Formula, Symmetry, System, Method, Remark, Result
ordered Ga₀.₇₅Al₀.₂₅Te₀.₂₅Se₀.₇₅, P3m1, 2 GPa, HSE06+D3, -, volume per atom 24.7 Å^3/atom
CaBeP2Te3Se3, P1, -, rev-vdW-DF2, -, volume per atom 28.2 Å^3/atom
Sr₂RhCoSi₂, P-4m2, -, r²SCAN, -, a-axis lattice constant 3.984 Å; lattice constant c 9.070 Å; ρ 4.535 g/cm^3; average nearest-neighbor distance ⟨dNN⟩ 2.617 Å
La2Cu2PbSn, P-6m2, -, r²SCAN, -, a-axis lattice constant 4.603 Å; lattice constant c 8.341 Å; ρ 7.929 g/cm^3; average nearest-neighbor distance ⟨dNN⟩ 2.895 Å; minimum first-shell distance around Pb 2.658 Å; maximum distance from Pb to its first-shell neighbors 2.658 Å
CdBe₄SSe₄, R3m, -, PET-OMat-S (machine-learned potential), without LO-TO splitting, maximum zone-center phonon frequency (no LO-TO splitting) 604 cm^-1
SrC₄O₄, I4₁/amd, -, MS0, -, electron effective mass 2.73 m_e
ordered AlTe₀.₅Se₀.₅, P-6m2, -, r2SCAN+D3(BJ), -, softest optical mode frequency at q = 0 (negative if unstable) 19.43 cm^-1
ordered Mg₀.₅Cd₀.₅S, P-4m2, at the lattice parameters of MgCdSe₂, PBEsol+D3(BJ), -, G_Hill 19.76 GPa; E_Hill 49.36 GPa; elastic constant C11 64.21 GPa; elastic constant C12 10.62 GPa; elastic constant C13 24.30 GPa